Calculations on γ-GeTe in Pnma with HSE06 with spin-orbit coupling yield an excess of the least direct gap over the band gap by HSE06 with spin-orbit coupling of 0.00 eV and a narrowing of HSE06's band gap by spin-orbit coupling of 0.07 eV.

Calculations on orthorhombic HgInGaTe$_{4}$ in P2$_{1}$2$_{1}$2$_{1}$ with HSE06 with spin-orbit coupling yield an excess of the least direct gap over the band gap by HSE06 with spin-orbit coupling of 0.00 eV and a narrowing of HSE06's band gap by spin-orbit coupling of 0.29 eV.

Calculations on trigonal MoAsTe$_{2}$ in P$\bar{3}$m1 with HSE06 with spin-orbit coupling yield an excess of the least direct gap over the band gap by HSE06 with spin-orbit coupling of 0.27 eV and a narrowing of HSE06's band gap by spin-orbit coupling of 0.06 eV.

With HSE06 with spin-orbit coupling, we obtain for orthorhombic AuSbSe in Pca2$_{1}$ an excess of the least direct gap over the band gap by HSE06 with spin-orbit coupling of 0.20 eV and a narrowing of HSE06's band gap by spin-orbit coupling of 0.04 eV.

With HSE06 with spin-orbit coupling, we obtain for trigonal Ag$_{2}$MgTe$_{2}$ in P$\bar{3}$m1 an excess of the least direct gap over the band gap by HSE06 with spin-orbit coupling of 0.06 eV and a narrowing of HSE06's band gap by spin-orbit coupling of 0.20 eV.

Calculations on monoclinic Li$_{3}$Ti$_{4}$PdPt$_{3}$In$_{3}$Sn in Cm with HSE06 with spin-orbit coupling yield an excess of the least direct gap over the band gap by HSE06 with spin-orbit coupling of 0.10 eV and a narrowing of HSE06's band gap by spin-orbit coupling of 0.02 eV.